Computed values

1. HfSe2S (P21/m): r2SCAN+rVV10 theoretical bandgap energy 0.59 eV
2. Ra2Ba4Au3Sb3 (P-3m1): r2SCAN+rVV10 theoretical bandgap energy 0.93 eV
3. Mg3Sb2As4 (I4122): r2SCAN+rVV10 theoretical bandgap energy 1.19 eV
4. YFeO3 (R3c): hybrid DFT (HSE06) theoretical bandgap energy 3.99 eV; vs measured: YFeO3 (Pnma): band gap 2.6 eV (n-type)
5. SbBr2Cl9 (P-1): hybrid DFT (HSE06) theoretical bandgap energy 2.93 eV
6. BiPaO4 (R-3m): hybrid DFT (HSE06) theoretical bandgap energy 4.35 eV
7. AgBi2SbO6 (P-1): r2SCAN+rVV10 theoretical bandgap energy 2.21 eV
8. Ni6O5F2 (R-3m): HSE06+D3 theoretical bandgap energy 4.82 eV
9. AlOsO4 (P-1): DFT (r2SCAN) theoretical bandgap energy 0.56 eV
10. B5C2 (C2): hybrid DFT (HSE06) theoretical bandgap energy 3.92 eV
11. ThOsSiO (P4/nmm): DFT (r2SCAN) theoretical bandgap energy 0.00 eV
12. ScRuMoO6 (P42nm): DFT (r2SCAN) theoretical bandgap energy 0.00 eV
13. Ag12Sn19 (P21/m), no spin: DFT (r2SCAN) theoretical bandgap energy 0.00 eV
14. α-P3N5 (C2/c): hybrid DFT (HSE06) theoretical bandgap energy 5.06 eV; vs measured: P3N5 (amorphous): optical gap 5.1 eV (film, approximate value)
15. Hf2N2Se (Immm): QSGW theoretical bandgap energy 3.84 eV
16. BaSb2F12 (P-1): hybrid DFT (HSE06) theoretical bandgap energy 7.38 eV
17. WRuIr2 (P4/mmm): DFT (r2SCAN) theoretical bandgap energy 0.00 eV
18. CaCd7Al4As4S8 (R3m): hybrid DFT (HSE06) theoretical bandgap energy 1.66 eV
19. SrAuInO4 (Pnna): DFT (r2SCAN) theoretical bandgap energy 1.91 eV
20. Ga2Ge (Cmcm): DFT (r2SCAN) theoretical bandgap energy 0.00 eV
21. CrOsTcO6 (R3): r2SCAN+U theoretical bandgap energy 0.89 eV
22. Fe4Nb18O51 (C2/m): hybrid DFT (HSE06) theoretical bandgap energy 2.72 eV
23. CsSrI3 (Pnma): DFT (r2SCAN) theoretical bandgap energy 4.77 eV
24. TaCoSi2 (Cmce): DFT (r2SCAN) theoretical bandgap energy 0.00 eV